Calculated properties

## (010)-oriented orthorhombic TaW surface (Cmmm, orthorhombic), 9.3 Å thick film
PET-MAD-S 1.6 (machine-learned potential) results
surface formation energy: 2.92 J/m^2

## (001)-oriented FeSi-type RuSi surface, 9.4 Å thick film
MACE-MPA-0 (machine-learned potential) results
surface formation energy: 2.05 J/m^2

## antifluorite Na2Se (Fm-3m), (110) surface, 4.8 Å film
PBE results
surface formation energy: 0.31 J/m^2

## (11-20)-oriented hexagonal SrGaAl surface (P-6m2, hexagonal), 6.6 Å thick film
LDA results
remark: doubtful: it includes the strain energy of another functional's geometry
surface formation energy: 1.16 J/m^2

## (100)-oriented orthorhombic TiTaSi4 surface (Pmma, orthorhombic), 7.1 Å thick film
LDA results
surface formation energy: 1.75 J/m^2

## (110)-oriented tetragonal Ti2SnN3Br surface (P4/mmm, tetragonal), 6.5 Å thick film
PBE results
remark: doubtful: it includes the strain energy of another functional's geometry
surface formation energy: -0.13 J/m^2

## PdNiSi2 (Pmn21), (100) surface, 10.2 Å film
PBEsol results
surface formation energy: 1.79 J/m^2

## (11-20)-oriented rhombohedral Hg2Zn2Se2TeS surface (R3m, rhombohedral), 10.7 Å thick film
PBE+U results
remark: doubtful: it includes the strain energy of another functional's geometry
surface formation energy: 0.06 J/m^2